DFT results

CBr3F (space group Pnma) (at 1.5 GPa) was studied in PET-OMAD-S+D3(BJ) (machine-learned potential), where its lowest optical phonon frequency at Γ (imaginary shown as negative) equals 25.88 1/cm.

Within PET-OMat-S (machine-learned potential), Co3V2 (space group Cmcm, No. 63) is found to have a lowest optical phonon frequency at Γ (imaginary shown as negative) of 95.42 1/cm.

In5Te6 (space group C2/m, No. 12) was studied in DFT (PBEsol), where its lowest optical phonon frequency at Γ (imaginary shown as negative) equals 42.84 1/cm.

Within PET-OMAD-S (machine-learned potential), InBN2 (space group R3m, No. 160) is found to have a lowest optical phonon frequency at Γ (imaginary shown as negative) of 190.5 1/cm.

Within r2SCAN meta-GGA, BaCu2S2 (space group I4/mmm) (+3.6% shear strain between [001] and [100]) (remark: doubtful: the differences between the cells may be largely numerical noise or rounding) is found to have a lowest optical phonon frequency at Γ (imaginary shown as negative) of 66.54 1/cm.

Within PET-OMat-S+D3(BJ) (machine-learned potential), SnSSe (space group P6_3mc, No. 186) is found to have a lowest optical phonon frequency at Γ (imaginary shown as negative) of 25.33 1/cm.

NiPtFe2N (space group P4/mmm, No. 123) was studied in DFT (PBEsol), where its lowest optical phonon frequency at Γ (imaginary shown as negative) equals 117.0 1/cm.

TaYb6O12 (space group R-3, No. 148) was studied in MACE-MPA-0 (machine-learned potential) (remark: doubtful: this method may have relaxed the cell to another structure than the given one), where its lowest optical phonon frequency at Γ (imaginary shown as negative) equals 69.63 1/cm.

ZnIrBe2O6 (space group R-3, No. 148) was studied in MACE-MPA-0 (machine-learned potential), where its lowest optical phonon frequency at Γ (imaginary shown as negative) equals 139.5 1/cm.

Within PET-OMat-S (machine-learned potential), WTi2Ge2 (space group P4/mbm, No. 127) is found to have a lowest optical phonon frequency at Γ (imaginary shown as negative) of 86.48 1/cm.

Within MACE-MPA-0 (machine-learned potential), Ir4AuSn5 (space group P4/mmm) is found to have a lowest optical phonon frequency at Γ (imaginary shown as negative) of -32.64 1/cm.

BaMg6Ag4 (space group P-6m2) was studied in MACE-MPA-0 (machine-learned potential), where its lowest optical phonon frequency at Γ (imaginary shown as negative) equals 54.16 1/cm.

Within CHGNet 0.3.0 (machine-learned potential), VNiF6 (space group R-3, No. 148) (remark: not the ground state) is found to have a lowest optical phonon frequency at Γ (imaginary shown as negative) of 74.03 1/cm.

IrTiLiSi (space group F-43m, No. 216) was studied in MACE-MPA-0 (machine-learned potential), where its lowest optical phonon frequency at Γ (imaginary shown as negative) equals 188.1 1/cm.

Within MACE-MPA-0 (machine-learned potential), LaPtInO6 (space group P312) is found to have a lowest optical phonon frequency at Γ (imaginary shown as negative) of 71.81 1/cm.

Sc2FeAl4Ga2 (space group I4/mmm) was studied in SevenNet-l3i5 (machine-learned potential), where its lowest optical phonon frequency at Γ (imaginary shown as negative) equals 65.58 1/cm.

CuNiCo (space group I4mm, No. 107) was studied in EAM (force field), where its lowest optical phonon frequency at Γ (imaginary shown as negative) equals 165.9 1/cm.

SnMg3Se4 (space group I-42m, No. 121) was studied in PET-OMat-S (machine-learned potential), where its lowest optical phonon frequency at Γ (imaginary shown as negative) equals 67.67 1/cm.

Cu9In4 (space group P-43m) was studied in PET-OMAD-S (machine-learned potential), where its lowest optical phonon frequency at Γ (imaginary shown as negative) equals 15.96 1/cm.

C12H16Cl4N2O6Pt (space group P-1, No. 2) (P = 8 GPa) was studied in rVV10 (remark: doubtful: the cell isn't fully relaxed), where its lowest optical phonon frequency at Γ (imaginary shown as negative) equals 63.92 1/cm.

Ag4Pt4Bi (space group I4/mmm) was studied in DFT (PBEsol), where its lowest optical phonon frequency at Γ (imaginary shown as negative) equals 71.45 1/cm.

CTe2 (space group Pbcn, No. 60) (P = 0.5 GPa) was studied in PET-OMat-S+D3(BJ) (machine-learned potential), where its lowest optical phonon frequency at Γ (imaginary shown as negative) equals 18.60 1/cm.

NbCa2O4 (space group I4/mmm, No. 139) was studied in DFT (PBEsol), where its lowest optical phonon frequency at Γ (imaginary shown as negative) equals -56.90 1/cm.

Within PET-OMAD-S (machine-learned potential), V2TiC2 (space group R-3m, No. 166) is found to have a lowest optical phonon frequency at Γ (imaginary shown as negative) of 160.6 1/cm.